{"compound": "ScZr2NiAu2Al3", "space_group": "Amm2", "system": "197Au Mössbauer spectrum", "method": "r2SCAN", "quadrupole splitting (QS) at the Au site [mm/s]": 1.33, "electric field gradient Vzz at Au [×10²¹ V/m²]": 11.2, "Au-site field-gradient asymmetry parameter": 0.84}
{"compound": "UAuGa", "space_group": "P63/mmc", "system": "197Au Mössbauer spectrum", "method": "r2SCAN", "quadrupole splitting (QS) at the Au site [mm/s]": 0.31, "electric field gradient Vzz at Au [×10²¹ V/m²]": 2.92, "Au-site field-gradient asymmetry parameter": 0.17}
{"compound": "Zn3Ir2NiZr3", "space_group": "P-62m", "system": "193Ir Mössbauer parameters", "method": "r2SCAN", "quadrupole splitting (QS) at the Ir site [mm/s]": 4.48, "electric field gradient Vzz at Ir [×10²¹ V/m²]": 29.1, "Ir-site field-gradient asymmetry parameter": 0.00}
{"compound": "In2AuIr2La5", "space_group": "P4/mbm", "system": "197Au Mössbauer parameters", "method": "r2SCAN", "quadrupole splitting (QS) at the Au site [mm/s]": 0.03}